Simulation summary

amorphous gallium zinc oxide with an atomic Ga:Zn ratio of 1:1, Ga atom (bonded to 4 O; 3.34 Å from the defect) at an O vacancy holding one H (charge +1; as H on metal; the missing O was bonded to 2 Ga and 1 Zn; nearest metals Ga at 1.8 Å, Ga at 1.9 Å, Zn at 2.6 Å, Zn at 2.9 Å and Ga at 3.3 Å) / HSE06 on r2SCAN geometries (remark: such values missed their lab check; a learned potential made the glass) / quadrupole coupling C_Q of ⁷¹Ga: 31.7 MHz
amorphous gallium zinc oxide with an atomic Ga:Zn ratio of 5:1, Ga atom (bonded to 4 O; 3.91 Å from the defect) at an O vacancy (charge 0; the missing O was bonded to 3 Ga; nearest metals Ga at 1.6 Å, Ga at 1.7 Å, Ga at 2.1 Å, Zn at 2.8 Å and Ga at 3.0 Å) / HSE06 on r2SCAN geometries (remark: such values missed their lab check; a learned potential made the glass) / quadrupole coupling C_Q of ⁷¹Ga: 15.0 MHz
amorphous In-Ga-Zn-O (In:Ga:Zn = 2:3:1), Ga atom (bonded to 5 O; 3.92 Å from the defect) at an O vacancy with one H 2.9 Å away (charge -1; as H on metal; the missing O was bonded to 2 In and 2 Ga; the metals nearest to the vacant site are Zn at 0.9 Å, In at 2.2 Å, In at 2.4 Å, Ga at 2.6 Å and Zn at 3.4 Å) / r²SCAN (remark: such values missed their lab check; a learned potential made the glass; metals trap two of the electrons, and in HSE06 such forms are almost never as stable as charge +1) / quadrupole coupling C_Q of ⁷¹Ga: 15.2 MHz / field-gradient asymmetry η: 0.25
amorphous indium gallium oxide with an atomic In:Ga ratio of 1:2, Ga atom (bonded to 5 O; 3.90 Å from the defect) at an O vacancy (charge 0; the missing O was bonded to 2 In and 1 Ga; nearest metals Ga at 1.6 Å, In at 1.7 Å, In at 2.7 Å, In at 2.9 Å and Ga at 3.4 Å) / r²SCAN (remark: such values missed their lab check; a learned potential made the glass) / quadrupole coupling C_Q of ⁷¹Ga: 19.2 MHz / field-gradient asymmetry η: 0.29
amorphous In-Ga-Zn-O (In:Ga:Zn = 1:1:2), Ga atom (bonded to 4 O at 1.82 to 1.86 Å) (the 3rd highest in coupling of 3 such), defect-free quenched configuration #7 / HSE06 on r2SCAN geometries (remark: such values missed their lab check; a learned potential made the glass) / quadrupole coupling C_Q of ⁷¹Ga: -15.2 MHz
amorphous indium gallium oxide with an atomic In:Ga ratio of 1:1, Ga atom (bonded to 4 O; 2.85 Å from the defect) at an O vacancy with one H 2.5 Å away (charge -1; as H on metal; the missing O was bonded to 3 In; the metals nearest to the vacant site are In at 1.6 Å, In at 1.9 Å, In at 2.2 Å, Ga at 3.2 Å and In at 3.5 Å) / r²SCAN (remark: such values missed their lab check; a learned potential made the glass; metals trap two of the electrons, and in HSE06 such forms are almost never as stable as charge +1; the sign means little, as η is near 1) / quadrupole coupling C_Q of ⁷¹Ga: -19.9 MHz / field-gradient asymmetry η: 0.95
amorphous In-Ga-Zn-O (In:Ga:Zn = 3:2:1), Ga atom (bonded to 4 O at 1.84 to 1.88 Å), defect-free quenched configuration #5 / r²SCAN (remark: such values missed their lab check; a learned potential made the glass) / quadrupole coupling C_Q of ⁷¹Ga: 9.9 MHz / field-gradient asymmetry η: 0.21
amorphous In-Ga-Zn-O (In:Ga:Zn = 1:3:2), Ga atom (bonded to 5 O; 2.71 Å from the defect) at interstitial H (charge -1; as a hydroxyl; nearest metals Ga at 2.4 Å, Ga at 2.7 Å, Ga at 2.7 Å, In at 2.7 Å and In at 2.8 Å) / r²SCAN (remark: such values missed their lab check; a learned potential made the glass; metals trap two of the electrons, and in HSE06 such forms are almost never as stable as charge +1) / quadrupole coupling C_Q of ⁷¹Ga: 11.0 MHz / field-gradient asymmetry η: 0.45
Ga2O3 in the amorphous phase, Ga atom (bonded to 4 O at 1.82 to 1.91 Å), defect-free quenched configuration #8 / r²SCAN (remark: such values missed their lab check; a learned potential made the glass) / quadrupole coupling C_Q of ⁷¹Ga: 25.3 MHz / field-gradient asymmetry η: 0.86
amorphous In-Ga-Zn-O (In:Ga:Zn = 2:1:1), Ga atom (bonded to 4 O at 1.87 to 1.90 Å), defect-free quenched configuration #8 / HSE06 on r2SCAN geometries (remark: such values missed their lab check; a learned potential made the glass) / quadrupole coupling C_Q of ⁷¹Ga: -13.7 MHz
amorphous Ga-Zn oxide (Ga:Zn = 2:1), Ga atom (bonded to 4 O at 1.82 to 1.88 Å) (the highest in coupling of 4 such), defect-free, quenched sample 3 / r²SCAN (remark: such values missed their lab check; a learned potential made the glass) / quadrupole coupling C_Q of ⁷¹Ga: 18.8 MHz / field-gradient asymmetry η: 0.71
amorphous In-Ga-Zn-O (In:Ga:Zn = 1:4:1), Ga atom (bonded to 4 O at 1.78 to 1.93 Å), defect-free quenched configuration #5 / r²SCAN (remark: such values missed their lab check; a learned potential made the glass) / quadrupole coupling C_Q of ⁷¹Ga: -23.9 MHz / field-gradient asymmetry η: 0.51
amorphous In-Ga-Zn-O (In:Ga:Zn = 2:1:3), Ga atom (bonded to 4 O at 1.82 to 1.89 Å) (the lower in coupling of 2 such), defect-free quenched configuration #3 / r²SCAN (remark: such values missed their lab check; a learned potential made the glass) / quadrupole coupling C_Q of ⁷¹Ga: -21.9 MHz / field-gradient asymmetry η: 0.88
amorphous In-Ga-Zn-O (In:Ga:Zn = 3:1:1), Ga atom (bonded to 5 O at 1.89 to 2.08 Å), defect-free quenched configuration #7 / r²SCAN (remark: such values missed their lab check; a learned potential made the glass) / quadrupole coupling C_Q of ⁷¹Ga: 8.8 MHz / field-gradient asymmetry η: 0.58
amorphous indium gallium oxide with an atomic In:Ga ratio of 1:5, Ga atom (bonded to 4 O; 3.18 Å from the defect) at an O vacancy holding two H (charge 0; as two H on metals; the missing O was bonded to 3 Ga; nearest metals Ga at 1.9 Å, Ga at 2.0 Å, Ga at 2.1 Å, Ga at 3.7 Å and Ga at 3.9 Å) / LAK on r2SCAN geometries (remark: such values missed their lab check; a learned potential made the glass) / quadrupole coupling C_Q of ⁷¹Ga: -19.6 MHz
amorphous gallium zinc oxide with an atomic Ga:Zn ratio of 1:2, Ga atom (bonded to 4 O; 3.00 Å from the defect) at interstitial H (charge +1; as a hydroxyl; nearest metals Zn at 2.2 Å, Ga at 2.5 Å, Zn at 2.5 Å, Zn at 2.9 Å and Ga at 3.0 Å) / r²SCAN (remark: such values missed their lab check; a learned potential made the glass) / quadrupole coupling C_Q of ⁷¹Ga: -12.1 MHz / field-gradient asymmetry η: 0.62
amorphous In-Ga-Zn-O (In:Ga:Zn = 4:1:1), Ga atom (bonded to 4 O; 3.93 Å from the defect) at an O vacancy (charge +2; the missing O was bonded to 4 In; nearest metals In at 2.2 Å, In at 2.4 Å, In at 2.5 Å, In at 2.7 Å and In at 3.6 Å) / HSE06 on r2SCAN geometries (remark: such values missed their lab check; a learned potential made the glass; the sign means little, as η is near 1) / quadrupole coupling C_Q of ⁷¹Ga: -8.6 MHz
amorphous gallium zinc oxide with an atomic Ga:Zn ratio of 1:5, Ga atom (bonded to 4 O; 3.76 Å from the defect) at interstitial H (charge +1; as a hydroxyl; nearest metals Zn at 2.3 Å, Zn at 2.4 Å, Zn at 2.4 Å, Ga at 2.6 Å and Zn at 3.1 Å) / HSE06 on r2SCAN geometries (remark: such values missed their lab check; a learned potential made the glass; includes a lasting rearrangement of the glass) / quadrupole coupling C_Q of ⁷¹Ga: 20.5 MHz
a-InGaZnO4 at a low density of 5.24 g/cm³, Ga atom (bonded to 4 O; 2.83 Å from the defect) at an O vacancy (charge +2; the missing O was bonded to 1 In, 1 Ga and 1 Zn; nearest metals Ga at 2.4 Å, In at 2.5 Å, Zn at 2.6 Å, Ga at 2.8 Å and Zn at 3.3 Å) / HSE06 on r2SCAN geometries (remark: such values missed their lab check; a learned potential made the glass) / quadrupole coupling C_Q of ⁷¹Ga: -13.5 MHz